First-principles data

| Formula | Case | Theory | Charge of the departing Ge atom in the intrinsic atomic orbital basis [e] |
|---|---|---|---|
| intermediate in the aqueous cleavage of the Ge-Ge bond of Ge(GeH3)(OH)2-GeH3 (a cluster model of germanium) by HF2⁻ with NH4⁺ | 3 further explicit waters, etchant at 1 mol/L, its parts already together, direct path with no adduct; at this point: with the bond broken and a new group on the center | ωB97M-V/SMD//B3LYP-D4 | -0.40 |